Computed values

gaseous Co(acnac)3, acnac: 4-methylamino-3-penten-2-onato / PBE0-D3(BJ) / dipole moment: 2.34 D / HOMO energy: -5.24 eV / theoretical HOMO-LUMO gap: 4.50 eV / zero-point energy: 1222.6 kJ/mol / standard entropy at 298 K: 744 J/(mol K) / harmonic wavenumber of the strongest infrared band: 1573 cm-1
SiH3(NEt2) adsorbed on amorphous HfO2 with 6.7 OH per nm², molecular adsorption, coverage 0.84 nm⁻² / r2SCAN+rVV10 (remark: one small patch, and a learned potential made the glass) / net Bader charge on the adsorbate: 0.02 e / vacuum level shift on adsorption: -0.35 eV